Simulation summary

formula, space group, case, method, remark, formation energy [eV per atom]
cadmium cyanamide (CdCN2), "R-3m, no. 166", -, PET-OMAD-S (machine-learned potential), -, 0.03
ordered Sn0.0625Si0.4375Ge0.5, "P3m1, no. 156", -, DFT (LDA), -, 0.05
La5TlSe2S2, "Cm, no. 8", -, DFT-PBEsol, -, -1.74
Ti2HfCN2, P-3m1, -, DFT-PBEsol, -, -1.58
wolframite-type scandium tantalate, "P2/c, no. 13", -, SevenNet-0 (machine-learned potential), -, -3.24
Sn2STe, Pmc21, -, PET-OMAD-S (machine-learned potential), -, -0.35
Hf2ZrIn3, "Cmmm, no. 65", -, DFT-PBEsol, -, -0.28
Ta3V3RhNi, "R3, no. 146", -, AM05, doubtful: it includes the strain energy of another functional's geometry, -0.20
PtInF6, C2/m, "sheet, 1 layer", rVV10, -, -1.74
Y4TaN5, "I4, no. 79", -, DFT-r2SCAN, -, -1.79
InGaAl2S4Se2, Cm, -, r2SCAN+D3(BJ), -, -0.95
ordered ScAs0.5Sb0.5, "P4/mmm, no. 123", -, rMS-RPBEl, doubtful: it includes the strain energy of another functional's geometry, -1.13